| crystal | space group | system | functional | remark | result |
|---|---|---|---|---|---|
| Bi6UO12 | R-3 | (11-20) surface | the study of adsorption in HSE06+D4 (starting from r²SCAN's structures) | - | HSE06-D4 E_ad of H -0.732 eV |
| LaNb8O14 | Pbam | - | DFT-r2SCAN | - | net magnetization 0.00 Bohr magnetons per atom |
| Mg1 Pt2 Sc3 | Pmc2_1 | - | DFT-r2SCAN | - | net magnetization 0.00 Bohr magnetons per atom |
| Ge8 Hg1 O48 Te8 Zn7 | P312 | - | PBE0 | - | cell volume per atom 11.0 Å3/atom |
| La2GaSb4 | P-4m2 | - | r²SCAN+rVV10 | - | G-modulus 30 GPa; Young's modulus (Y) 77 GPa |
| Be1 La12 Ni23 Rh36 | P-6m2 | - | DFT-r2SCAN | - | E_f -0.37 eV atom⁻¹ |
| Tm2CoSi2 | C2/m | - | DFT-r2SCAN | 4f moments left out | net magnetization 0.24 Bohr magnetons per atom |
| In7 La3 Pd4 | C2/m | - | r²SCAN+rVV10 | - | density ρ 8.53 g cm⁻³; E_hull (compound itself excluded from the hull) 8 meV atom⁻¹; crystal binding energy relative to isolated atoms 4.26 eV atom⁻¹; DOS at the Fermi level 0.51 per eV per atom |
| Ge1 Pt1 Sc1 | Pnma | (101) surface | DFT-r2SCAN | - | work function φ 3.68 eV |
| U3Pt3Sb4 | I-43d | - | DFT-r2SCAN | - | surface energy γ of the lowest-energy face in its most stable termination 0.97 J/m^2; work function of the most stable termination of the lowest-energy surface 4.21 eV |
| Co7NiSi16 | Fm-3m | (110) surface, no spin | DFT-PBEsol | - | surface energy σ 1.96 J/m^2 |
| Hf1 O5 Y2 | Cmcm | - | DFT-HSE06 | - | calculated E_g (direct) 5.96 eV; calculated electronic band gap E_g with SOC included 5.82 eV; density ρ 5.87 g cm⁻³; E_hull (compound itself excluded from the hull) 30 meV atom⁻¹ |
| Ba1 O3 Sc1 | Pm-3m | - | DFT-HSE06 | - | calculated E_gap 0.00 eV |
| In1 Rb1 Te2 | I4/mcm | temperature: 300, doping: 20 | r²SCAN with spin-orbit coupling | - | conductivity effective mass at an electron concentration of 10²⁰ cm⁻³ and 300 K 0.41 m₀; power factor S²σ at optimal electron doping at room temperature for a relaxation time of 10 fs 2.5 μW/(cm K²); n-type PF_max (best axis, 300 K, τ = 10 fs) 3.2 μW/(cm K²); p-type conductivity mass at room temperature and a doping level of 10²⁰ cm⁻³ 1.13 m₀; maximum p-type power factor at room temperature (τ = 10 fs) 6.6 μW/(cm K²); p-type PF_max (best axis, 300 K, τ = 10 fs) 8.9 μW/(cm K²) |
| Al15 Cu16 In1 S8 Se24 | P1 | - | HSEsol | - | net magnetization 0.00 Bohr magnetons per atom |
| Ca1 Sn4 Te5 | R-3m | - | DFT-r2SCAN | - | E_f -0.58 eV atom⁻¹ |